Calculated properties

1. Sn3In2Mg (Cmmm, No. 65): r²SCAN quadrupole coupling size (In) 168 MHz, highest NQR line (In) 27.9 MHz
2. NdRh3C (Pm-3m): r²SCAN electrons per atom (filled shells, Nd 5d) 2.1, band centre from the Fermi level (filled shells, Nd 5d) -3.33 eV, electrons per atom (filled shells, Rh 4d) 8.1, band centre from the Fermi level (filled shells, Rh 4d) -2.89 eV, electrons per atom (filled shells, C 2p) 3.1, band centre from the Fermi level (filled shells, C 2p) -5.77 eV
3. ScMg3Cs2F12 (R-3m, No. 166): r²SCAN formation energy -3.5 eV per atom
4. Al2HgTeSe3 (P1, No. 1): r²SCAN+rVV10 volume 27 Å³ per atom
5. PuMgF6 (C2/m, No. 12): r²SCAN+U magnetisation 0.35 T
6. RuGaSr2O6 (C2/m, No. 12): HSE06 calculated least direct gap 2.50 eV
7. K3SbSeS3 (R3c, No. 161): r²SCAN+rVV10 electrons per atom (filled shells, K 3p) 6.0, band centre from the valence band top (filled shells, K 3p) -12.75 eV, electrons per atom (filled shells, Sb 5s) 1.4, band centre from the valence band top (filled shells, Sb 5s) -10.01 eV, electrons per atom (filled shells, Sb 5p) 2.5, electrons per atom (filled shells, Se 4p) 4.8
8. Ta2Se3S6 (P-1): r²SCAN+rVV10 distance to the next valence band 0.24 eV